Calculated properties

crystal & space group & case & theory & remark & result \\
\hline
Sn$_{3}$BaO$_{4}$ & - & 2D form, on the lattice of PbSn3O4 & DFT (PBEsol) & - & nearest-neighbor distance averaged over all atoms 2.180 Å; thickness excluding van der Waals radii 2.581 Å; mean bond length between the Ba site and its 4 nearest neighbours 2.477 Å \\
Si$_{3}$Ge$_{2}$Sn & Imm2 & -2.4% uniaxial strain along [100], other dimensions held & DFT (PBEsol) & - & nearest-neighbor distance averaged over all atoms 2.413 Å; shortest Si–X distance (X in the first shell) 2.378 Å; distance from silicon to the furthest atom in its first coordination sphere 2.540 Å \\
TiMgGeO$_{5}$ & Amm2 & +4.5% biaxial strain in the (100) plane, other dimensions held & DFT (PBEsol) & - & nearest-neighbor distance averaged over all atoms 1.950 Å; shortest Mg–X distance (X in the first shell) 2.032 Å; distance from magnesium to the furthest atom in its first coordination sphere 2.279 Å \\
copper gallium disulfide (CuGaS$_{2}$) & P3m1 & -3% biaxial strain in the (0001) plane, other dimensions held & DFT (PBEsol) & doubtful & nearest-neighbor distance averaged over all atoms 2.189 Å; shortest S–X distance (X in the first shell) 2.173 Å; distance from sulfur to the furthest atom in its first coordination sphere 2.336 Å \\
LiNbO3-type manganese metastannate & - & -4.5% biaxial strain in the (0001) plane, other dimensions held & DFT (PBEsol) & - & nearest-neighbor distance averaged over all atoms 1.990 Å; shortest Sn–X distance (X in the first shell) 2.001 Å; distance from tin to the furthest atom in its first coordination sphere 2.084 Å \\
MnAu & Pm-3m & on the lattice of MnHg & DFT (PBE) & - & nearest-neighbor distance averaged over all atoms 2.866 Å; mean bond length between the Au site and its 8 nearest neighbours 2.866 Å \\
Sn$_{3}$ZrS$_{8}$ & Pm & on the lattice of TiSn3S8 & rev-vdW-DF2 & - & nearest-neighbor distance averaged over all atoms 2.563 Å; mean bond length between the Zr site and its 6 nearest neighbours 2.570 Å \\
GaInSb$_{2}$N$_{4}$ & R3m & on the lattice of InGaAl2N4 & DFT (PBE) & - & nearest-neighbor distance averaged over all atoms 1.975 Å; mean bond length between the Sb site and its 4 nearest neighbours 2.196 Å \\